First-principles data

Calculations on NaSbF₆ in Fm3̄m (under 3 GPa) with r2SCAN yield an effective mass of electrons of 0.86 mₑ.

Calculations on wurtzite BeO in P6₃mc with PBEsol yield an effective mass of electrons of 0.60 mₑ.

Measurements on InP (zincblende, F-43m) at ambient pressure find an electron mass of 0.077 m_e (300 K). With PW91, we obtain for zinc-blende InP in F-43m (at 1.5 GPa) an effective mass of electrons of 0.06 mₑ.

With PBEsol, we obtain for YTaO4 in I-4m2 (remark: doubtful) an effective mass of electrons of 0.48 mₑ.

Calculations on Ga₂AlPSb₂ in I4̄m2 with rSCAN yield an effective mass of electrons of 0.20 mₑ.

Calculations on Ba2AlTaO6 in Fm-3m with PBE yield an effective mass of electrons of 0.86 mₑ.

Calculations on wurtzite BAs with GFN1-xTB (tight binding) yield an effective mass of electrons of 0.51 mₑ.

Calculations on half-Heusler HfNiSi with PBEsol yield an effective mass of electrons of 0.60 mₑ.